DFT results

We ran LDA on MnS (P6_3/mmc, hexagonal) (on the lattice of MnSe) and found that its total magnetic moment per atom is 0.00 Bohr magnetons per atom.

When K6ZnSe4 (P6_3mc, hexagonal) (at 1.5 GPa) is calculated with PBE, the calculated direct band gap is 1.772 eV.

When YScN2 (P3m1) (+1% biaxial strain in the (0001) plane) is calculated with PET-MAD-S 1.6 (machine-learned potential), the volume is 13.2 A^3/atom.

When Ga2ZrWO8 (Amm2, orthorhombic) is calculated with PBE, the volume is 18.7 A^3/atom.

When CuSe (F-43m, cubic) is calculated with PBEsol+D3(BJ), the density of states within about 0.2 eV of the Fermi energy is 0.780 states/eV per atom and the average Fermi velocity is 5.452 10⁵ m/s.

When K3SbTe4 (R3c, rhombohedral) is calculated with PET-OMAD-S+D3(BJ) (machine-learned potential) (remark: doubtful), the Θ_D (elastic) is 167.0 K.

We ran r2SCAN on TiO2 (Pnma) (remark: doubtful: it includes the strain energy of another functional's geometry) and found that its E − E_anatase is 74.43 meV/atom.

When W4VN5 (I4/m) (on the lattice of Nb4VN5) is calculated with LDA, the density of states within about 0.2 eV of the Fermi energy is 0.596 states/eV per atom, the spin polarization near the Fermi level is 50.10 % and the maximum spin magnetic moment on a single atom is 1.630 Bohr magnetons.